First-principles data

Within GGA-PBEsol, Ti₃AuN (Pm3̄m, #221) (+1% biaxial strain in the (001) plane) (remark: without LO-TO splitting) is found to have a maximum zone-center phonon frequency (no LO-TO splitting) of 681 1/cm. Nb₅Sn (Cmmm, #65) was studied in GGA-PBEsol (remark: without LO-TO splitting), where its maximum zone-center phonon frequency (no LO-TO splitting) equals 251 1/cm. half-Heusler TiCoAs (at 8 GPa) was studied in GGA-PBEsol (remark: without LO-TO splitting), where its maximum zone-center phonon frequency (no LO-TO splitting) equals 315 1/cm. RhIn₂ (I4/mcm, #140) was studied in PET-MAD-S 1.6 (machine-learned potential) (remark: doubtful; without LO-TO splitting), where its maximum zone-center phonon frequency (no LO-TO splitting) equals 202 1/cm.